Calculated properties

tetragonal In₂PSb [P-4m2], neutral indium-on-phosphorus antisite (In_P), 32-atom simulation cell, with respect to the elemental phases
functional: PBE
remark: doubtful: it includes the strain energy of another functional's geometry
defect formation energy: 2.13 eV